DFT results

r²SCAN+D3(BJ) predicts that carbon dioxide (CO2) (space group R-3c, No. 167) (1 GPa) has a lowest optical phonon frequency at Γ (imaginary shown as negative) of 38.24 cm^-1. SevenNet-l3i5 (machine-learned potential) gives InB4N5 (space group I-4, No. 82) a lowest optical phonon frequency at Γ (imaginary shown as negative) of 232.9 cm^-1. MACE-MPA-0 (machine-learned potential) predicts that the Sc-Ga compound Sc5Ga3 (space group P4/mmm, No. 123) (remark: doubtful: it relaxed to a cell whose proportions differ from the given one's by over 8%) has a lowest optical phonon frequency at Γ (imaginary shown as negative) of 67.04 cm^-1. SevenNet-l3i5 (machine-learned potential) gives La5P4Sb (space group R-3m) a lowest optical phonon frequency at Γ (imaginary shown as negative) of 50.02 cm^-1. MACE-MPA-0 (machine-learned potential) predicts that FeSn2TaO8 (iron tin tantalum oxide) (space group Immm, No. 71) (remark: not the ground state) has a lowest optical phonon frequency at Γ (imaginary shown as negative) of 68.36 cm^-1. rev-vdW-DF2 gives Sn2HfS2Se4 (space group P3m1, No. 156) a lowest optical phonon frequency at Γ (imaginary shown as negative) of 19.72 cm^-1. PBEsol gives the Ni-Pd compound NiPd3 (space group Cmmm, No. 65) a lowest optical phonon frequency at Γ (imaginary shown as negative) of 80.02 cm^-1. LDA gives the Ca-Zn-Al compound Ca2Zn5Al2 (space group P4/mmm, No. 123) a lowest optical phonon frequency at Γ (imaginary shown as negative) of -72.07 cm^-1. PET-OMat-S (machine-learned potential) gives Pb2CdSnS4 (lead cadmium tin sulfide) (space group P4mm, No. 99) a lowest optical phonon frequency at Γ (imaginary shown as negative) of -64.79 cm^-1. MACE-MPA-0 (machine-learned potential) predicts that barium yttrium tantalate (Ba2YTaO6) (space group P4/mmm, No. 123) has a lowest optical phonon frequency at Γ (imaginary shown as negative) of -232.5 cm^-1. PBEsol predicts that Ta7Ge (tantalum germanide) (space group Pm-3, No. 200) has a lowest optical phonon frequency at Γ (imaginary shown as negative) of 90.00 cm^-1. r²SCAN+D3(BJ) gives C18H8N4O2 (space group C2/m) (at 2 GPa) a lowest optical phonon frequency at Γ (imaginary shown as negative) of 65.65 cm^-1. rVV10 gives C22H19NOSe (space group P1, No. 1) a lowest optical phonon frequency at Γ (imaginary shown as negative) of 44.13 cm^-1. SevenNet-l3i5 (machine-learned potential) gives Mn6N (manganese nitride) (space group P-31m, No. 162) a lowest optical phonon frequency at Γ (imaginary shown as negative) of 78.96 cm^-1. PBEsol gives CoPtAs (cobalt platinum arsenide) (space group P4/nmm, No. 129) a lowest optical phonon frequency at Γ (imaginary shown as negative) of 59.33 cm^-1. PET-OMat-S (machine-learned potential) predicts that CaMn2N3 (calcium manganese nitride) (space group Cmcm, No. 63) has a lowest optical phonon frequency at Γ (imaginary shown as negative) of -117.2 cm^-1.